Calculated properties

optB88-vdW//rev-vdW-DF2 gives the reaction Ru(cymene)(tmm)(g) + 28/3 HCHO(g) → Ru(s) + 7 C2H2(g) + 28/3 CO(g) + 37/3 H2(g) (cymene: p-cymene, tmm: trimethylenemethane) (remark: this method missed its lab check, putting depositions too far uphill) a ΔE_elec of reaction of 20.13 eV, a Gibbs reaction energy at 200 °C, all gases at 1 bar each of 5.01 eV, a Gibbs reaction energy at 300 °C, all gases at 1 bar each of 2.46 eV and a Gibbs reaction energy at 400 °C, all gases at 1 bar each of -0.13 eV.
RPBE//rev-vdW-DF2 predicts that the reaction 13/15 Al3Ta(s) + TaI5(g) → 14/15 Ta2Al(s) + 5/3 AlI3(s) (remark: this method missed its lab check, putting depositions too far uphill) has a ΔE_elec of reaction of -0.88 eV, a Gibbs reaction energy at 200 °C, all gases at 1 bar each of -0.06 eV, a Gibbs reaction energy at 300 °C, all gases at 1 bar each of 0.09 eV and a Gibbs reaction energy at 400 °C, all gases at 1 bar each of 0.24 eV.
rev-vdW-DF2 gives MoCl₄ (g) + 4 HI (g) = Mo (s) + 2 I2 (g) + 4 HCl (g) (remark: this method missed its lab check, putting depositions too far uphill) a ΔE_elec of reaction of 0.50 eV, a Gibbs reaction energy at 200 °C, all gases at 1 bar each of 0.17 eV, a Gibbs reaction energy at 300 °C, all gases at 1 bar each of 0.09 eV and a Gibbs reaction energy at 400 °C, all gases at 1 bar each of 0.00 eV.
r2SCAN+rVV10//rev-vdW-DF2 gives the reaction Ir(EtCp)(cod)(g) + SiHCl3(g) + 7/2 H2(g) → IrSi(s) + cyclo[C(CHCH3)CHCHCHCH](g) + 2 C2H4(g) + C2H2(g) + 2 CH4(g) + 3 HCl(g) (cod: 1,5-cyclooctadiene) (remark: this method missed its lab check, putting depositions too far uphill) a ΔE_elec of reaction of 3.12 eV, a Gibbs reaction energy at 200 °C, all gases at 1 bar each of -0.12 eV, a Gibbs reaction energy at 300 °C, all gases at 1 bar each of -0.80 eV and a Gibbs reaction energy at 400 °C, all gases at 1 bar each of -1.47 eV.
rev-vdW-DF2 gives the reaction Ni(CH2CHCH2)2(g) → Ni(s) + 3 C2H2(g) + 2 H2(g) (remark: this method missed its lab check, putting depositions too far uphill) a ΔE_elec of reaction of 6.20 eV, a Gibbs reaction energy at 200 °C, all gases at 1 bar each of 2.86 eV, a Gibbs reaction energy at 300 °C, all gases at 1 bar each of 2.29 eV and a Gibbs reaction energy at 400 °C, all gases at 1 bar each of 1.71 eV.
rev-vdW-DF2 gives the reaction CoCp2(g) + 2 Al(CH3)2Cl(g) + 6 H2(g) → CoAl(s) + Al(CH3)Cl2(g) + 2 CH3CHCH2(g) + 2 C2H4(g) + CH3(g) + 2 CH4(g) (remark: this method missed its lab check, putting depositions too far uphill) a ΔE_elec of reaction of -2.59 eV, a Gibbs reaction energy at 200 °C, all gases at 1 bar each of -1.49 eV, a Gibbs reaction energy at 300 °C, all gases at 1 bar each of -1.44 eV and a Gibbs reaction energy at 400 °C, all gases at 1 bar each of -1.37 eV.
RPBE//rev-vdW-DF2 predicts that the reaction WOCl4(g) + 5 SiH2I2(g) → WSi2(s) + 2 SiCl2(g) + SiO(g) + 10 HI(g) (remark: this method missed its lab check, putting depositions too far uphill) has a ΔE_elec of reaction of 7.62 eV, a Gibbs reaction energy at 200 °C, all gases at 1 bar each of 2.72 eV, a Gibbs reaction energy at 300 °C, all gases at 1 bar each of 1.82 eV and a Gibbs reaction energy at 400 °C, all gases at 1 bar each of 0.92 eV.
rev-vdW-DF2 predicts that the reaction 1/2 CoSi(s) + Si2Cl6(g) → 1/2 CoSi2(s) + 3/2 SiCl4(g) (remark: not checked against measurements) has a ΔE_elec of reaction of -0.19 eV, a Gibbs reaction energy at 200 °C, all gases at 1 bar each of -0.46 eV, a Gibbs reaction energy at 300 °C, all gases at 1 bar each of -0.50 eV and a Gibbs reaction energy at 400 °C, all gases at 1 bar each of -0.55 eV.
optB88-vdW//rev-vdW-DF2 predicts that the reaction 2 Rh(CH2CHCH2)(CO)2(g) + 9 AlH(CH3)2(g) → Rh2Al9(s) + 3 C2H2(g) + 4 CO(g) + 2 H2(g) + 9 CH3(g) + 9 CH4(g) (remark: this method missed its lab check, putting depositions too far uphill) has a ΔE_elec of reaction of 10.39 eV, a Gibbs reaction energy at 200 °C, all gases at 1 bar each of 1.57 eV, a Gibbs reaction energy at 300 °C, all gases at 1 bar each of -0.15 eV and a Gibbs reaction energy at 400 °C, all gases at 1 bar each of -1.83 eV.
r2SCAN+rVV10//rev-vdW-DF2 predicts that the reaction MoOCl4(g) + 11/4 SiH3CH3(g) → MoSi2(s) + 3/4 SiCl4(g) + CO(g) + 17/4 H2(g) + 7/4 CH4(g) + HCl(g) (remark: this method missed its lab check, putting depositions too far uphill) has a ΔE_elec of reaction of -1.29 eV, a Gibbs reaction energy at 200 °C, all gases at 1 bar each of -4.18 eV, a Gibbs reaction energy at 300 °C, all gases at 1 bar each of -4.71 eV and a Gibbs reaction energy at 400 °C, all gases at 1 bar each of -5.24 eV.
rev-vdW-DF2 gives the reaction 9/4 MoSi2(s) + Mo(PF3)6(g) → 11/4 MoP2(s) + 1/2 MoP(s) + 9/2 SiF4(g) (remark: this method missed its lab check, putting depositions too far uphill) a ΔE_elec of reaction of -14.17 eV, a Gibbs reaction energy at 200 °C, all gases at 1 bar each of -16.63 eV, a Gibbs reaction energy at 300 °C, all gases at 1 bar each of -17.09 eV and a Gibbs reaction energy at 400 °C, all gases at 1 bar each of -17.55 eV.
r2SCAN+rVV10//rev-vdW-DF2 predicts that the reaction RhH(CO)4(g) → Rh(s) + 7/4 C(s) + 2 CO2(g) + 1/4 CH4(g) (remark: this method missed its lab check, putting depositions too far uphill) has a ΔE_elec of reaction of -3.15 eV, a Gibbs reaction energy at 200 °C, all gases at 1 bar each of -3.34 eV, a Gibbs reaction energy at 300 °C, all gases at 1 bar each of -3.40 eV and a Gibbs reaction energy at 400 °C, all gases at 1 bar each of -3.46 eV.
RPBE//rev-vdW-DF2 gives the reaction Ti(N(CH3)2)3Cp(g) + 1/2 [AlI3]2(g) + 7/2 H2(g) → TiAl(s) + CpH(g) + 3 HN(CH3)2(g) + 3 HI(g) (remark: this method missed its lab check, putting depositions too far uphill) a ΔE_elec of reaction of 3.44 eV, a Gibbs reaction energy at 200 °C, all gases at 1 bar each of 1.89 eV, a Gibbs reaction energy at 300 °C, all gases at 1 bar each of 1.52 eV and a Gibbs reaction energy at 400 °C, all gases at 1 bar each of 1.18 eV.
r2SCAN+rVV10//rev-vdW-DF2 predicts that the reaction Sc(acac)3(g) + 3 [AlI3]2(g) + 6 H2(g) → Al3Sc(s) + 3 Al(acac)I2(g) + 12 HI(g) (acac: acetylacetonate) (remark: this method missed its lab check, putting depositions too far uphill) has a ΔE_elec of reaction of 12.20 eV, a Gibbs reaction energy at 200 °C, all gases at 1 bar each of 8.22 eV, a Gibbs reaction energy at 300 °C, all gases at 1 bar each of 7.48 eV and a Gibbs reaction energy at 400 °C, all gases at 1 bar each of 6.76 eV.
rev-vdW-DF2 predicts that the reaction Rh(EtCp)(CO)2(g) → Rh(s) + 19/20 cyclo[C(CHCH3)CHCHCHCH](g) + 2 CO(g) + 7/20 CH4(g) (remark: this method missed its lab check, putting depositions too far uphill) has a ΔE_elec of reaction of 2.13 eV, a Gibbs reaction energy at 200 °C, all gases at 1 bar each of 0.31 eV, a Gibbs reaction energy at 300 °C, all gases at 1 bar each of -0.03 eV and a Gibbs reaction energy at 400 °C, all gases at 1 bar each of -0.36 eV.
rev-vdW-DF2 predicts that the reaction Ni(PF₃)₄(g) + 2 SiH₄(g) → NiSi₂(s) + 4 PF₃(g) + 4 H₂(g) (remark: this method missed its lab check, putting depositions too far uphill) has a ΔE_elec of reaction of 0.47 eV, a Gibbs reaction energy at 200 °C, all gases at 1 bar each of -3.07 eV, a Gibbs reaction energy at 300 °C, all gases at 1 bar each of -3.73 eV and a Gibbs reaction energy at 400 °C, all gases at 1 bar each of -4.39 eV.
r2SCAN+rVV10//rev-vdW-DF2 gives the reaction 3/2 [RhCl(PF3)2]2(g) + 11/4 Si2H6(g) → Rh3Si4(s) + 6 PF3(g) + 3/2 SiCl2(g) + 33/4 H2(g) (remark: this method missed its lab check, putting depositions too far uphill) a ΔE_elec of reaction of -1.22 eV, a Gibbs reaction energy at 200 °C, all gases at 1 bar each of -9.20 eV, a Gibbs reaction energy at 300 °C, all gases at 1 bar each of -10.69 eV and a Gibbs reaction energy at 400 °C, all gases at 1 bar each of -12.17 eV.
optB88-vdW//rev-vdW-DF2 predicts that the reaction 1/2 [Cu(iPr-amd)]2(g) + 3 Al(CH3)3(g) → CuAl2(s) + Al(iPr-amd)(CH3)2(g) + 7/4 C2H4(g) + 7/2 CH4(g) (iPr-amd: N,N'-diisopropylacetamidinate) (remark: this method missed its lab check, putting depositions too far uphill) has a ΔE_elec of reaction of -2.79 eV, a Gibbs reaction energy at 200 °C, all gases at 1 bar each of -3.79 eV, a Gibbs reaction energy at 300 °C, all gases at 1 bar each of -4.01 eV and a Gibbs reaction energy at 400 °C, all gases at 1 bar each of -4.21 eV.
RPBE//rev-vdW-DF2 predicts that the reaction 1/2 [CoCl2]2(g) + HCHO(g) → Co(s) + CO(g) + 2 HCl(g) (remark: this method missed its lab check, putting depositions too far uphill) has a ΔE_elec of reaction of -0.05 eV, a Gibbs reaction energy at 200 °C, all gases at 1 bar each of -1.01 eV, a Gibbs reaction energy at 300 °C, all gases at 1 bar each of -1.17 eV and a Gibbs reaction energy at 400 °C, all gases at 1 bar each of -1.34 eV.
RPBE//rev-vdW-DF2 predicts that the net deposition reaction TiBr₄ (g) + 4 SiH₃N(CH₃)₂ (g) -> TiSi₂ (s) + 4 CH₃NCH₂ (g) + 2 SiBr₂ (g) + 8 H₂ (g) (remark: this method missed its lab check, putting depositions too far uphill) has a ΔE_elec of reaction of 7.68 eV, a Gibbs reaction energy at 200 °C, all gases at 1 bar each of 1.20 eV, a Gibbs reaction energy at 300 °C, all gases at 1 bar each of 0.07 eV and a Gibbs reaction energy at 400 °C, all gases at 1 bar each of -1.08 eV.
RPBE//rev-vdW-DF2 gives the reaction 13 Al(CH3CH(CH2)CH3)3(g) + 3 TiF4(g) → Ti3Al(s) + 12 Al(CH3CH(CH2)CH3)2F(g) + 15/2 CH3CH(CH3)CH3(g) + 15/2 CH3C(CH2)CH3(g) (remark: this method missed its lab check, putting depositions too far uphill) a ΔE_elec of reaction of -3.70 eV, a Gibbs reaction energy at 200 °C, all gases at 1 bar each of -12.85 eV, a Gibbs reaction energy at 300 °C, all gases at 1 bar each of -14.69 eV and a Gibbs reaction energy at 400 °C, all gases at 1 bar each of -16.49 eV.
RPBE//rev-vdW-DF2 predicts that the reaction 4 Al(C2H5)3(g) + TiCl4(g) → Ti(s) + 4 Al(C2H5)2Cl(g) + 4 C2H4(g) + 2 H2(g) (remark: this method missed its lab check, putting depositions too far uphill) has a ΔE_elec of reaction of 3.09 eV, a Gibbs reaction energy at 200 °C, all gases at 1 bar each of -0.73 eV, a Gibbs reaction energy at 300 °C, all gases at 1 bar each of -1.41 eV and a Gibbs reaction energy at 400 °C, all gases at 1 bar each of -2.09 eV.
optB88-vdW//rev-vdW-DF2 gives the reaction 49/6 NiAl(s) + Ni(CO)4(g) → 11/6 Ni5Al3(s) + 4/3 Al2O3(s) + 4 C(s) (remark: this method missed its lab check, putting depositions too far uphill) a ΔE_elec of reaction of -14.27 eV, a Gibbs reaction energy at 200 °C, all gases at 1 bar each of -12.24 eV, a Gibbs reaction energy at 300 °C, all gases at 1 bar each of -11.84 eV and a Gibbs reaction energy at 400 °C, all gases at 1 bar each of -11.44 eV.
RPBE//rev-vdW-DF2 predicts that the reaction 2 Ni(Me-amd)2(g) + SiH3CH3(g) → Ni2Si(s) + 2 HMe-amd(g) + 2 CH3NCCH2(g) + 2 CH2NH(g) + 3/2 H2(g) + CH3(g) (HMe-amd: N,N'-dimethylacetamidine, Me-amd: N,N'-dimethylacetamidinate) (remark: this method missed its lab check, putting depositions too far uphill) has a ΔE_elec of reaction of 2.61 eV, a Gibbs reaction energy at 200 °C, all gases at 1 bar each of -1.85 eV, a Gibbs reaction energy at 300 °C, all gases at 1 bar each of -2.69 eV and a Gibbs reaction energy at 400 °C, all gases at 1 bar each of -3.52 eV.